- Mg/La co-doped BaTiO3 perovskite (1 Mg replacing Ti and 2 La replacing Ba per 8 f.u.), lowest arrangement found, stress-free, space group Cm, pseudocubic axes a ≤ b ≤ c: PBEsol (remark: not checked against measurements; functionals disagree on whether it's polar; includes local shifts around the defects) average a-axis polar displacement of titanium atoms 0.019 angstrom, mean polar displacement Δ_Ti along b 0.094 angstrom, mean polar off-centring of titanium along the c axis 0.094 angstrom
- Ruddlesden-Popper Sr5Ti4O13 with 1 Ti replaced by Sn per 2 formula units, stress-free, space group P1, the ideal Ruddlesden-Popper cell's axes a ≤ b: PBEsol (remark: not checked against measurements; functionals disagree on whether it's polar; includes local shifts around the defects) average a-axis polar displacement of titanium atoms 0.009 angstrom, mean polar displacement Δ_Ti along b 0.008 angstrom, mean polar off-centring of titanium along the c axis 0.003 angstrom
- La/Ga co-doped BaTiO3 perovskite (4 La replacing Ba and 4 Ga replacing Ti per 8 f.u.), one quasi-random cell, stress-free, space group Cc, pseudocubic axes a ≤ b ≤ c: r2SCAN+rVV10 (remark: not checked against measurements; includes local shifts around the defects) average a-axis polar displacement of titanium atoms 0.010 angstrom, mean polar displacement Δ_Ti along b 0.010 angstrom, mean polar off-centring of titanium along the c axis 0.035 angstrom, ionic polarisation using formal charges 5.8 μC cm⁻²
- rutile-type TiO2 with 1 W on the Ti sublattice and 2 N on the O sublattice per 16-formula-unit cell, lowest arrangement found, stress-free, space group Fmm2, the ideal rutile cell's axes a ≤ b: r2SCAN+rVV10 (remark: not checked against measurements; undoped rutile TiO2 comes out much too soft; includes local shifts around the defects) average a-axis polar displacement of titanium atoms 0.000 angstrom, mean polar displacement Δ_Ti along b 0.000 angstrom, mean polar off-centring of titanium along the c axis 0.049 angstrom